Calculated properties

Calculations on $\mathrm{V_{As}}^{0}$ (site 4 of 6) in GaB$_{5}$As$_{6}$ (Cm, No. 8) (cell size N$_{atoms}$ = 36) with PBE yield an average outward displacement of the defect's nearest neighbors of 0.271 Å and a largest host-atom relaxation distance of 0.358 Å.
With LDA, we obtain for $\mathrm{F_{i}}^{0}$ in Ca$_{3}$Cu$_{2}$O$_{4}$Cl$_{2}$ (I4/mmm, No. 139) (cell size N$_{atoms}$ = 44) a N(E) within ~0.4 eV of E$_{F}$ of 0.153 states/eV per atom.
With MACE-MPA-0 (machine-learned potential), we obtain for Ga2Al2PAs3 (Amm2) a cell volume per atom of 22.8 A^3/atom.
Calculations on $\mathrm{V_{Al}}^{0}$ (next to 2 Co and 6 Ni) in intermetallic CoNi$_{2}$Al$_{3}$ (Cmmm, No. 65) (cell size N$_{atoms}$ = 24) with PBE yield an average outward displacement of the defect's nearest neighbors of -0.017 Å and a largest host-atom relaxation distance of 0.037 Å.
Calculations on $\mathrm{V_{Ba}}^{0}$ in orthorhombic perovskite BaZrS$_{3}$ (relative to the pure elements, supercell of 40 atoms) with r2SCAN yield a formation enthalpy of 7.75 eV.
With PBEsol, we obtain for Ti$_{2}$CuZnSi$_{4}$ (titanium copper zinc silicide) (P$\bar{4}$m2, No. 115) a N(E) within ~0.4 eV of E$_{F}$ of 0.243 states/eV per atom.
Calculations on the (100) surface of Cu$_{3}$In$_{2}$AlO$_{6}$ (copper indium aluminum oxide) (C2/m, No. 12) (5.1-Å-thick slab) with PBEsol yield a conduction band minimum below the vacuum level of 4.48 eV.
Calculations on the (001) surface of CdIn2 (C2/m) (22.8 Å film) with PBE+D3 yield a calculated E$_{gap}$ of 0.00 eV.
With HSE06, we obtain for ordered KMgSb$_{0.5}$As$_{0.5}$ (Imma, No. 74) (remark: doubtful: it includes the strain energy of another functional's geometry) a mixing enthalpy with respect to P4/nmm KMgAs and P4/nmm KMgSb of 8.024 meV/atom.
Calculations on AgCdSb (F-43m) with PBE yield a N(E) within ~0.2 eV of E$_{F}$ of 0.312 states/eV per atom and a ⟨v$_{F}$⟩ of 9.161 10⁵ m/s.
With PBEsol, we obtain for $\mathrm{Cu_{i}}^{0}$ in sinoite (Si$_{2}$N$_{2}$O) (cell size N$_{atoms}$ = 30) a net spin magnetisation per cell of 0.925 Bohr magnetons and a largest single-site spin moment (m$_{max}$) of 0.257 Bohr magnetons.
Calculations on the (111) antifluorite Na$_{2}$S surface (11.3-Å-thick slab) with LAK yield a conduction band minimum below the vacuum level of 1.30 eV.
With HSE06@PBE, we obtain for $\mathrm{S_{Se}}$ (site 1 of 2) in Na$_{2}$Ga$_{2}$Se$_{3}$ (sodium gallium selenide) (C2/m, No. 12) (1-in-12 replacement) a calculated maximum gap around the Fermi energy of 1.885 eV and a calculated HOMO-LUMO gap of 1.885 eV.
Calculations on the (010) surface of InGa2As3 (Imm2) (18.7 Å film) with PBE+D3 (remark: doubtful: it includes the strain energy of another functional's geometry) yield a surface formation energy of 0.77 J/m^2.
With RPBE, we obtain for the (110) ordered Ta$_{0.5}$Nb$_{0.5}$C surface (P4/mmm, No. 123) (6.7-Å-thick slab) an E$_{vac}$ − E$_{F}$ of 3.18 eV.
Calculations on a sheet of Cr$_{3}$AlO$_{4}$Cl$_{4}$ with r2SCAN yield a largest single-site spin moment (m$_{max}$) of 2.902 Bohr magnetons.